Calculated properties

With DFT-r2SCAN, we obtain for a three-coordinated Si dangling-bond site (all three neighbours O) near the interface of SiO$_2$ on a Si(001) substrate, interface model 2 (2.6 Å into the amorphous SiO2 from interface 1, total charge +1, reaction: Si-H → bare Si + H on a nearby anion) (remark: one path at one site in one model; the products have a lower arrangement; the same calculation in HSE06 missed its lab check) a final-state energy relative to the neutral passivated site and a hole at the Si valence-band maximum of 3.28 eV.